NaCuZn₂Cl₆ [No. 15]
functional: r2SCAN+rVV10
average Na Bader charge: 0.88 e
average Cu Bader charge: 0.66 e
average Zn Bader charge: 1.18 e
average Cl Bader charge: -0.65 e

La₂Cu₃AuAs₄ [No. 115]
functional: r2SCAN meta-GGA
average La Bader charge: 1.65 e
average Cu Bader charge: 0.08 e
average Au Bader charge: -0.54 e
average As Bader charge: -0.75 e